r2SCAN+rVV10 run on unsupported 8-cation-layer HfO2 (100) slab cleaved from the tetragonal P42/nmc phase, (a, b, c) = (3.6, 3.6, 5.2) Å for indexing, bare slab in a (2 × 1) simulation cell (remark: not checked against measurements; it may have no barrier to the lower form; only metastable) finished: effective coordination number CN_eff for cation plane 7, starting from the termination with the higher vacuum level = 6.3, effective coordination number CN_eff for cation plane 8, starting from the termination with the higher vacuum level = 5.6